crystal, system, functional, remark, base-10 logarithm of the reverse rate constant (s⁻¹) including zero-point energy at 125 °C, base-10 logarithm of the reverse rate constant (s⁻¹) including zero-point energy at 400 °C
"threefold-coordinated Si with two C and one N neighbours and an unpaired dangling bond, near the nitrided SiO₂/4H-SiC(112̄0) interface", "0.6 Å into the 4H-SiC from interface 1, total charge 0, reaction: Si• + H2O → Si-OH + H", LC-ωPBE + transition-state theory with a kT/h prefactor, one path at one site in one model; the bonds that change differ from those named; not checked against measurements, -3.8, 3.3
two-Si-backed N dangling-bond trap near the Si₂N₂O-on-Si(001) interface, "3.2 Å into the amorphous Si2N2O from interface 2, total charge 0, reaction: N• + H2 → N-H + H", r2SCAN + transition-state theory with a kT/h prefactor, "one path at one site in one model; only one step of a longer route, starting from an intermediate; not checked against measurements", 5.4, 8.7
"three-coordinated Ge defect (2 × Ge, 1 × O neighbors) near the interface of Ge(001) with HfO₂", "0.4 Å into the Ge from interface 2, the lower (001) face of Ge against HfO2, total charge -1, reaction: Ge-H + H in a bond of the channel → bare Ge + H2", HSE06 + transition-state theory with a kT/h prefactor, one path at one site in one model; the bonds that change differ from those named; may include a change elsewhere in the stack; the products have a lower arrangement; not checked against measurements, -3.4, 3.5
N vacancy near the interface of SiO₂ on the polar faces of GaN, "5.9 Å into the GaN from interface 2, the N face, (000-1), of GaN against SiO2, total charge +1, reaction: the N vacancy + H2 → 2 H on its cations", HISS + transition-state theory with a kT/h prefactor, one path at one site in one model; the H2 is bound to the site; not checked against measurements, -14.6, -3.1